Pb₃Ti₂SnO₉ (P4mm, No. 99), -2.4% isotropic strain within the (001) plane | r²SCAN (remark: doubtful) | energy relative to the unstrained cell 1.410 meV/atom
CuInSn₂P₄ (I4̄, No. 82), +1.2% [001] uniaxial strain | PET-MAD-S 1.6 (machine-learned potential) | energy relative to the unstrained cell 0.613 meV/atom | uniaxial stress, positive in tension 0.697 GPa
indium phosphide (InP), -0.5% isotropic strain within the (001) plane | PBE | energy relative to the unstrained cell 0.357 meV/atom | mean in-plane stress, positive in tension -0.432 GPa
Sc2InAlN4 (C2/m), +2.25% shear strain between [010] and [100] | PET-OMat-S (machine-learned potential) | energy relative to the unstrained cell 1.407 meV/atom | shear stress 1.787 GPa
ordered Sn₀.₂₅Si₀.₇₅O₂ (C2/m, No. 12), +2% isotropic strain within the (010) plane | rigid-ion Morse (force field) | energy relative to the unstrained cell 9.465 meV/atom | mean in-plane stress, positive in tension 7.829 GPa
ordered Ge₀.₂₅Si₀.₇₅ (Pmn2₁, No. 31), +3% (010) biaxial strain, out-of-plane dimension fixed | GFN1-xTB (tight binding) | energy relative to the unstrained cell 21.82 meV/atom | mean in-plane stress, positive in tension 4.659 GPa
alpha-molybdenum ditelluride, +2% (0001) biaxial strain, out-of-plane dimension fixed | rev-vdW-DF2 | energy relative to the unstrained cell 9.185 meV/atom | mean in-plane stress, positive in tension 2.890 GPa
CoNi₄Si₁₀ (Immm, No. 71), -3% isotropic strain within the (100) plane | PET-OMat-S (machine-learned potential) | energy relative to the unstrained cell 17.68 meV/atom | mean in-plane stress, positive in tension -7.632 GPa
MnNiB₂P₂ (Pm, No. 6), +1.2% isotropic strain within the (010) plane | MACE-MPA-0 (machine-learned potential) | energy relative to the unstrained cell 2.499 meV/atom | mean in-plane stress, positive in tension 3.075 GPa
chalcopyrite MgSiP2 (I-42d), +1.6% uniaxial strain along [001], other dimensions held | MACE-MPA-0 (machine-learned potential) | energy relative to the unstrained cell 1.455 meV/atom | uniaxial stress, positive in tension 1.383 GPa
ordered Ga₁.₅Al₀.₅O₃ (Cm, No. 8), -2.25% isotropic strain within the (010) plane | GFN1-xTB (tight binding) | energy relative to the unstrained cell 8.769 meV/atom | mean in-plane stress, positive in tension -5.764 GPa
lithium fluoride (LiF), +0.5% [001] uniaxial strain | PBE | energy relative to the unstrained cell 0.017 meV/atom | uniaxial stress, positive in tension 0.425 GPa
CoCu₃Al₃ (R3m, No. 160), -1.2% isotropic strain within the (0001) plane | MACE-MPA-0 (machine-learned potential) | energy relative to the unstrained cell 2.572 meV/atom | mean in-plane stress, positive in tension -2.736 GPa
Rb₂PbO₃ (Cmc2₁, No. 36), -3% (001) biaxial strain, out-of-plane dimension fixed | PET-MAD-S 1.6 (machine-learned potential) | energy relative to the unstrained cell 12.54 meV/atom | mean in-plane stress, positive in tension -3.522 GPa
PtCoOSe (R3m, No. 160), -1.2% isotropic strain within the (101̄0) plane | PBE (remark: doubtful) | energy relative to the unstrained cell 3.856 meV/atom
Hf₂TiNbN₄ (R3m, No. 160), +2% isotropic strain within the (0001) plane | r²SCAN (remark: doubtful) | energy relative to the unstrained cell 11.40 meV/atom